Calculated properties

HSE06 run on Ti2O(PO4)2 in P-1, Al on Ti's site, site 2i at 0.14 0.38 0.31 (remark: further charges may be stable) finished: ε(1+/0) − Ev = 0.40 eV, Ec − ε(1+/0) = 4.40 eV, ε(0/1-) − Ev = 1.09 eV, Ec − ε(0/1-) = 3.71 eV